Computed values

| compound | symmetry | system | method | remark | mean in-plane normal stress in the tension-positive convention [GPa] |
|---|---|---|---|---|---|
| hexagonal GaN | - | -3% biaxial strain parallel to (0001) | DFT-PBEsol | doubtful | -14.22 |
| AlGaP2 | P-4m2 | +3.6% (110) biaxial strain, out-of-plane dimension fixed | DFT-PBEsol | doubtful | 6.017 |